Simulation summary

formula	theory	remark	work of separation [J/m²]
Σ9 (771)/(-5-57)[1-10] asymmetric tilt grain boundary in rock-salt MgO	PBEsol	not checked against measurements	2.56